[r2SCAN] 1L AgScP₂S₆ (CuInP₂S₆ prototype), nonpolar reference, fully relaxed (remark: not checked against measurements; it has no polar well): energy relative to the polar form = 0.07 meV per 10-atom cell